DFT results

crystal  functional  remark  standard reduction potential vs. SHE [V]
the aqueous half-reaction [SbOF4(OH)]²⁻ + 2 H⁺ + 2 e⁻ ⇌ [SbF4(OH)]²⁻ + H2O  ωB97M-V/SMD//B3LYP-D4 with 12 explicit outer waters  the method's mean absolute error on like measurements is 0.19 V  0.63